According to r2SCAN with spin–orbit coupling, positive charge carriers (holes) in monoclinic GaBaSbO5 (C2/c, No. 15) has a Seebeck coefficient S at T = 600 K and doping concentration 1e+18 cm⁻³ of 776 μV/K, a Seebeck coefficient S at T = 600 K and doping concentration 1e+19 cm⁻³ of 578 μV/K, a Seebeck coefficient S at T = 600 K and doping concentration 1e+20 cm⁻³ of 379 μV/K and a Seebeck coefficient S at T = 600 K and doping concentration 1e+21 cm⁻³ of 183 μV/K.
According to r2SCAN with spin–orbit coupling, positive charge carriers (holes) in tetragonal MgY2Ge2 (P4/mbm, No. 127) (remark: The undoped crystal's own electrons and holes change the coefficient by 10 μV/K or more up to 10²¹ per cm³ at 300 K, up to 10²¹ at 600 K and up to 10²¹ at 900 K, and the second set's often at heavier doping and lower temperature too. Those values hang on the overlap, and on giving electrons and holes the same relaxation time. r2SCAN can close a real gap. HSE06 gives these bands no gap) has a Seebeck coefficient S at T = 600 K and doping concentration 1e+18 cm⁻³ of 4 μV/K, a Seebeck coefficient S at T = 600 K and doping concentration 1e+19 cm⁻³ of 4 μV/K, a Seebeck coefficient S at T = 600 K and doping concentration 1e+20 cm⁻³ of 4 μV/K and a Seebeck coefficient S at T = 600 K and doping concentration 1e+21 cm⁻³ of 3 μV/K.
According to r2SCAN with spin–orbit coupling, positive charge carriers (holes) in K2NiF4-type ZrSr2O4 has a Seebeck coefficient S at T = 600 K and doping concentration 1e+18 cm⁻³ of 749 μV/K, a Seebeck coefficient S at T = 600 K and doping concentration 1e+19 cm⁻³ of 551 μV/K, a Seebeck coefficient S at T = 600 K and doping concentration 1e+20 cm⁻³ of 355 μV/K and a Seebeck coefficient S at T = 600 K and doping concentration 1e+21 cm⁻³ of 173 μV/K.
According to r2SCAN with spin–orbit coupling, positive charge carriers (holes) in monoclinic NbLaBa2O6 (C2/m, No. 12) has a Seebeck coefficient S at T = 600 K and doping concentration 1e+18 cm⁻³ of 828 μV/K, a Seebeck coefficient S at T = 600 K and doping concentration 1e+19 cm⁻³ of 630 μV/K, a Seebeck coefficient S at T = 600 K and doping concentration 1e+20 cm⁻³ of 432 μV/K and a Seebeck coefficient S at T = 600 K and doping concentration 1e+21 cm⁻³ of 236 μV/K.
At the r2SCAN with spin–orbit coupling level, n-type conduction in trigonal ZrBaTeO6 (P-31c, No. 163) shows a Seebeck coefficient S at T = 600 K and doping concentration 1e+18 cm⁻³ of -608 μV/K, a Seebeck coefficient S at T = 600 K and doping concentration 1e+19 cm⁻³ of -411 μV/K, a Seebeck coefficient S at T = 600 K and doping concentration 1e+20 cm⁻³ of -223 μV/K and a Seebeck coefficient S at T = 600 K and doping concentration 1e+21 cm⁻³ of -67 μV/K.
According to HSE06 with spin–orbit coupling, electrons in 2-MnP4 (P-1) has a Seebeck coefficient S at T = 600 K and doping concentration 1e+18 cm⁻³ of -637 μV/K, a Seebeck coefficient S at T = 600 K and doping concentration 1e+19 cm⁻³ of -440 μV/K, a Seebeck coefficient S at T = 600 K and doping concentration 1e+20 cm⁻³ of -259 μV/K and a Seebeck coefficient S at T = 600 K and doping concentration 1e+21 cm⁻³ of -141 μV/K.
At the HSE06 with spin–orbit coupling level, n-type conduction in cation-ordered orthorhombic TiZnN2 shows a Seebeck coefficient S at T = 600 K and doping concentration 1e+18 cm⁻³ of -646 μV/K, a Seebeck coefficient S at T = 600 K and doping concentration 1e+19 cm⁻³ of -449 μV/K, a Seebeck coefficient S at T = 600 K and doping concentration 1e+20 cm⁻³ of -256 μV/K and a Seebeck coefficient S at T = 600 K and doping concentration 1e+21 cm⁻³ of -102 μV/K.
At the r2SCAN with spin–orbit coupling level, n-type conduction in hexagonal PbAgTb (P6_3mc, No. 186) (remark: The undoped crystal's own electrons and holes change the coefficient by 10 μV/K or more up to 10²¹ per cm³ at 300 K, up to 10²¹ at 600 K and up to 10²¹ at 900 K, and the second set's often at heavier doping and lower temperature too. Those values hang on the overlap, and on giving electrons and holes the same relaxation time. r2SCAN can close a real gap. In the DFT code and without spin-orbit coupling, HSE06 gives these bands no gap) shows a Seebeck coefficient S at T = 600 K and doping concentration 1e+18 cm⁻³ of -28 μV/K, a Seebeck coefficient S at T = 600 K and doping concentration 1e+19 cm⁻³ of -28 μV/K, a Seebeck coefficient S at T = 600 K and doping concentration 1e+20 cm⁻³ of -29 μV/K and a Seebeck coefficient S at T = 600 K and doping concentration 1e+21 cm⁻³ of -31 μV/K.
At the r2SCAN with spin–orbit coupling level, n-type conduction in orthorhombic Ca3SiO (Imma, No. 74) (remark: The undoped crystal's own electrons and holes change the coefficient by 10 μV/K or more up to 10¹⁸ per cm³ at 600 K and up to 10¹⁹ at 900 K, and the second set's often at heavier doping and lower temperature too. Those values, of which some even have their sign reversed, hang on the gap, and on giving electrons and holes the same relaxation time. r2SCAN usually makes a gap too narrow. HSE06 gives these bands a gap of 0.58 eV) shows a Seebeck coefficient S at T = 600 K and doping concentration 1e+18 cm⁻³ of -151 μV/K, a Seebeck coefficient S at T = 600 K and doping concentration 1e+19 cm⁻³ of -252 μV/K and a Seebeck coefficient S at T = 600 K and doping concentration 1e+20 cm⁻³ of -110 μV/K.
According to r2SCAN with spin–orbit coupling, n-type conduction in orthorhombic SnCu2SeS2 (Cmc2_1, No. 36) (remark: The undoped crystal's own electrons and holes change the coefficient by 10 μV/K or more up to 10¹⁸ per cm³ at 300 K, up to 10¹⁹ at 600 K and up to 10²⁰ at 900 K, and the second set's often at heavier doping and lower temperature too. Those values hang on the gap, and on giving electrons and holes the same relaxation time. r2SCAN usually makes a gap too narrow. HSE06 gives these bands a gap of 0.60 eV) has a Seebeck coefficient S at T = 600 K and doping concentration 1e+18 cm⁻³ of -61 μV/K, a Seebeck coefficient S at T = 600 K and doping concentration 1e+19 cm⁻³ of -88 μV/K and a Seebeck coefficient S at T = 600 K and doping concentration 1e+20 cm⁻³ of -124 μV/K.
At the HSE06 with spin–orbit coupling level, n-type conduction in orthorhombic-I ZrO2 shows a Seebeck coefficient S at T = 600 K and doping concentration 1e+18 cm⁻³ of -727 μV/K, a Seebeck coefficient S at T = 600 K and doping concentration 1e+19 cm⁻³ of -529 μV/K, a Seebeck coefficient S at T = 600 K and doping concentration 1e+20 cm⁻³ of -332 μV/K and a Seebeck coefficient S at T = 600 K and doping concentration 1e+21 cm⁻³ of -146 μV/K.
At the HSE06 with spin–orbit coupling level, positive charge carriers (holes) in 1T-SnSe2 shows a Seebeck coefficient S at T = 600 K and doping concentration 1e+18 cm⁻³ of 715 μV/K, a Seebeck coefficient S at T = 600 K and doping concentration 1e+19 cm⁻³ of 517 μV/K, a Seebeck coefficient S at T = 600 K and doping concentration 1e+20 cm⁻³ of 321 μV/K and a Seebeck coefficient S at T = 600 K and doping concentration 1e+21 cm⁻³ of 140 μV/K.
At the r2SCAN with spin–orbit coupling level, n-type conduction in Zn2SiO4-I shows a Seebeck coefficient S at T = 600 K and doping concentration 1e+18 cm⁻³ of -462 μV/K, a Seebeck coefficient S at T = 600 K and doping concentration 1e+19 cm⁻³ of -268 μV/K and a Seebeck coefficient S at T = 600 K and doping concentration 1e+20 cm⁻³ of -102 μV/K.
At the r2SCAN with spin–orbit coupling level, n-type conduction in orthorhombic HgAg2GeTe2Se2 (Fmm2, No. 42) (remark: The undoped crystal's own electrons and holes change the coefficient by 10 μV/K or more up to 10¹⁹ per cm³ at 300 K, up to 10¹⁹ at 600 K and up to 10²⁰ at 900 K, and the second set's often at heavier doping and lower temperature too. Those values hang on the overlap, and on giving electrons and holes the same relaxation time. r2SCAN can close a real gap. HSE06 gives these bands a gap of 0.20 eV) shows a Seebeck coefficient S at T = 600 K and doping concentration 1e+18 cm⁻³ of -49 μV/K, a Seebeck coefficient S at T = 600 K and doping concentration 1e+19 cm⁻³ of -83 μV/K and a Seebeck coefficient S at T = 600 K and doping concentration 1e+20 cm⁻³ of -95 μV/K.
At the r2SCAN with spin–orbit coupling level, electrons in CsAuF4 (Immm) shows a Seebeck coefficient S at T = 600 K and doping concentration 1e+18 cm⁻³ of -771 μV/K, a Seebeck coefficient S at T = 600 K and doping concentration 1e+19 cm⁻³ of -572 μV/K, a Seebeck coefficient S at T = 600 K and doping concentration 1e+20 cm⁻³ of -374 μV/K and a Seebeck coefficient S at T = 600 K and doping concentration 1e+21 cm⁻³ of -171 μV/K.
According to HSE06 with spin–orbit coupling, positive charge carriers (holes) in monoclinic SrSeO3 (P2_1/m, No. 11) has a Seebeck coefficient S at T = 600 K and doping concentration 1e+18 cm⁻³ of 754 μV/K, a Seebeck coefficient S at T = 600 K and doping concentration 1e+19 cm⁻³ of 556 μV/K, a Seebeck coefficient S at T = 600 K and doping concentration 1e+20 cm⁻³ of 358 μV/K and a Seebeck coefficient S at T = 600 K and doping concentration 1e+21 cm⁻³ of 166 μV/K.
According to HSE06 with spin–orbit coupling, n-type conduction in tetragonal AgSrTeF (P4/nmm, No. 129) has a Seebeck coefficient S at T = 600 K and doping concentration 1e+18 cm⁻³ of -408 μV/K, a Seebeck coefficient S at T = 600 K and doping concentration 1e+19 cm⁻³ of -218 μV/K and a Seebeck coefficient S at T = 600 K and doping concentration 1e+20 cm⁻³ of -74 μV/K.
According to r2SCAN with spin–orbit coupling, n-type conduction in tetragonal Sn2MgLa (I-42m, No. 121) (remark: The undoped crystal's own electrons and holes change the coefficient by 10 μV/K or more up to 10²¹ per cm³ at 300 K, up to 10²¹ at 600 K and up to 10²¹ at 900 K, and the second set's often at heavier doping and lower temperature too. Those values, of which some even have their sign reversed, hang on the overlap, and on giving electrons and holes the same relaxation time. r2SCAN can close a real gap. HSE06 gives these bands no gap) has a Seebeck coefficient S at T = 600 K and doping concentration 1e+18 cm⁻³ of 9 μV/K, a Seebeck coefficient S at T = 600 K and doping concentration 1e+19 cm⁻³ of 8 μV/K, a Seebeck coefficient S at T = 600 K and doping concentration 1e+20 cm⁻³ of 7 μV/K and a Seebeck coefficient S at T = 600 K and doping concentration 1e+21 cm⁻³ of -1 μV/K.
At the HSE06 with spin–orbit coupling level, positive charge carriers (holes) in monoclinic PtGeSe4 (C2/m, No. 12) shows a Seebeck coefficient S at T = 600 K and doping concentration 1e+18 cm⁻³ of 534 μV/K, a Seebeck coefficient S at T = 600 K and doping concentration 1e+19 cm⁻³ of 337 μV/K, a Seebeck coefficient S at T = 600 K and doping concentration 1e+20 cm⁻³ of 156 μV/K and a Seebeck coefficient S at T = 600 K and doping concentration 1e+21 cm⁻³ of 54 μV/K.
According to HSE06 with spin–orbit coupling, n-type conduction in cubic HfMg2O4 (Fd-3m, No. 227) has a Seebeck coefficient S at T = 600 K and doping concentration 1e+18 cm⁻³ of -463 μV/K, a Seebeck coefficient S at T = 600 K and doping concentration 1e+19 cm⁻³ of -268 μV/K and a Seebeck coefficient S at T = 600 K and doping concentration 1e+20 cm⁻³ of -103 μV/K.
At the r2SCAN with spin–orbit coupling level, holes in BaYAuTe2Se (Cmcm) (remark: The undoped crystal's own electrons and holes change the coefficient by 10 μV/K or more up to 10¹⁸ per cm³ at 900 K, and the second set's often at heavier doping and lower temperature too. Those values hang on the gap, and on giving electrons and holes the same relaxation time. r2SCAN usually makes a gap too narrow. HSE06 gives these bands a gap of 1.18 eV) shows a Seebeck coefficient S at T = 600 K and doping concentration 1e+18 cm⁻³ of 479 μV/K, a Seebeck coefficient S at T = 600 K and doping concentration 1e+19 cm⁻³ of 287 μV/K, a Seebeck coefficient S at T = 600 K and doping concentration 1e+20 cm⁻³ of 132 μV/K and a Seebeck coefficient S at T = 600 K and doping concentration 1e+21 cm⁻³ of 51 μV/K.
According to r2SCAN with spin–orbit coupling, n-type conduction in hexagonal CsCaCO3F (P-62m, No. 189) has a Seebeck coefficient S at T = 600 K and doping concentration 1e+18 cm⁻³ of -510 μV/K, a Seebeck coefficient S at T = 600 K and doping concentration 1e+19 cm⁻³ of -314 μV/K, a Seebeck coefficient S at T = 600 K and doping concentration 1e+20 cm⁻³ of -135 μV/K and a Seebeck coefficient S at T = 600 K and doping concentration 1e+21 cm⁻³ of -29 μV/K.
According to HSE06 with spin–orbit coupling, holes in AlPO4 (P6222) has a Seebeck coefficient S at T = 600 K and doping concentration 1e+18 cm⁻³ of 849 μV/K, a Seebeck coefficient S at T = 600 K and doping concentration 1e+19 cm⁻³ of 651 μV/K, a Seebeck coefficient S at T = 600 K and doping concentration 1e+20 cm⁻³ of 452 μV/K and a Seebeck coefficient S at T = 600 K and doping concentration 1e+21 cm⁻³ of 254 μV/K.
According to r2SCAN with spin–orbit coupling, n-type conduction in monoclinic Bi2SrBaO6 (P2_1, No. 4) (remark: The undoped crystal's own electrons and holes change the coefficient by 10 μV/K or more up to 10¹⁸ per cm³ at 600 K and up to 10¹⁹ at 900 K, and the second set's often at heavier doping and lower temperature too. Those values hang on the gap, and on giving electrons and holes the same relaxation time. r2SCAN usually makes a gap too narrow. HSE06 gives these bands a gap of 1.00 eV) has a Seebeck coefficient S at T = 600 K and doping concentration 1e+18 cm⁻³ of -445 μV/K, a Seebeck coefficient S at T = 600 K and doping concentration 1e+19 cm⁻³ of -306 μV/K, a Seebeck coefficient S at T = 600 K and doping concentration 1e+20 cm⁻³ of -154 μV/K and a Seebeck coefficient S at T = 600 K and doping concentration 1e+21 cm⁻³ of -63 μV/K.